[revTPSS] CaZn₂Si₂ (I4/mmm) (remark: doubtful: it includes the strain energy of another functional's geometry): ΔHf = -0.31 eV/atom